The band of the Si-O stretch of OH bonded to Si (the lower in wavenumber of 2 such; one mode per cell) at the reacting site after the step O-H* + SiMe3(NMe2) → O-SiMe2(NMe2)* + CH4 on a-SiO<sub>2</sub> (4.1 OH/nm²) (computational cell 1.5 nm² in area) was studied in PBEsol (remark: not checked against measurements; one small patch, and a learned potential made the glass; the product may have lower forms), where its infrared intensity (per cell, field normal to the surface) equals 0.3 km/mol. Within PBEsol, the band of the O-H stretch of OH bonded to two Zn (one mode per cell) at the reacting site before the step O-H* + WF6 → O-WF5* + HF on a-InGaZnO<sub>4</sub> (6.9 OH/nm²) (computational cell 1.2 nm² in area) (remark: not checked against measurements; one small patch, and a learned potential made the glass; rough, from few k-points) is found to have an infrared intensity (per cell, summed over both in-plane directions) of 89 km/mol. The band of the skeletal bend at N bonded to two C and Hf (mixed with the symmetric N-C stretch of CH2 bonded to C and N; rock of CH3 bonded to C; the highest in wavenumber of 3 such; one mode per cell) at the reacting site after the step Si-H* + Hf(NEt2)4 → Si-Hf(NEt2)3* + HNEt2 on Si(100)-(2×1), with one H on each dimer atom (1.2 nm² cell) was studied in r2SCAN+rVV10 (remark: not checked against measurements; the product may have lower forms), where its infrared intensity (per cell, field normal to the surface) equals 0.0 km/mol. The band of the skeletal bend at Mo bonded to five F and three Ru (mixed with the skeletal bend at Ru bonded to F and 9 Ru; one mode per cell) at the reacting site after the step MoF6 → MoF5* + F* on adsorbate-free Ru(0001) (computational cell 1.0 nm² in area) was studied in r2SCAN+rVV10 (remark: not checked against measurements; the product may have lower forms), where its infrared intensity (per cell, field normal to the surface) equals 0.0 km/mol. The band of the C-C stretch of CH3 bonded to C (mixed with the skeletal bend at C bonded to three C and Hf; one mode per cell) at the reacting site after the step N-H* + Hf(MeCp)2Me(OMe) → N-Hf(MeCp)2(OMe)* + CH4 on β-Si<sub>3</sub>N<sub>4</sub>(0001) functionalized with NH<sub>2</sub> at 6.0/nm² and NH at 6.0/nm² (computational cell 1.5 nm² in area) was studied in PBEsol (remark: not checked against measurements; the product may have lower forms), where its infrared intensity (per cell, field normal to the surface) equals 0.0 km/mol. Within PBEsol, the band of the O-H stretch of hydrogen-bonded OH bonded to two Hf (the lower in wavenumber of 2 such; one mode per cell) at the reacting site before the step O-H* + O-HfCl3* → (O)2HfCl2* + HCl (earlier: HfCl4 binds at O-H and loses Cl as HCl; one surface proton had also moved) on (001) facet of monoclinic HfO<sub>2</sub> hydroxylated to 7.6 bridging OH sites per nm² (computational cell 1.1 nm² in area) (remark: not checked against measurements) is found to have an infrared intensity (per cell, field normal to the surface) of 0.8 km/mol. The band of the Mo-Cl stretch of Cl bonded to Mo (one mode per cell) at the reacting site after the step MoO2Cl2 → MoO2Cl* + Cl* on adsorbate-free Ir(111) (computational cell 1.0 nm² in area) was studied in rev-vdW-DF2 (remark: not checked against measurements; the product may have lower forms), where its infrared intensity (per cell, field normal to the surface) equals 41 km/mol.